Calculations on Au10SnBi (space group C2) (-1.6% [100] uniaxial strain) with GGA-PBE yield a volume of 19 Å3/atom.
With SevenNet-l3i5 (machine-learned potential), we obtain for BaSr2Ti3O9 (space group P-3m1) a volume of 13 Å3/atom.